DFT results

We ran GGA-PBE on a 2D sheet of Ga6Te2SeS3 (remark: doubtful) and found that its ionization potential is 5.28 eV.
We ran PBE+D3(BJ) on a 2D sheet of WSeTe [P-3m1, #164] (thickness of 2 layers) (remark: doubtful) and found that its ionization potential is 5.27 eV.
We ran SevenNet-l3i5 (machine-learned potential) on orthorhombic MgSiN2 [Pna21, #33] and found that its heat of formation is -1.21 eV per atom.
We ran GGA-PBE on MoW4Ta3 [Pmm2, #25] (remark: doubtful: it includes the strain energy of another functional's geometry) and found that its heat of formation is 0.08 eV per atom.